First-principles data

formula & symmetry & functional & remark & mixing energy relative to YSc4In3N8 and YSc4Al3N8 in the Pm structure [meV/atom] \\
\hline
YSc4AlIn2N8 & Pm & r2SCAN+rVV10 & doubtful: it includes the strain energy of another functional's geometry & 10.94 \\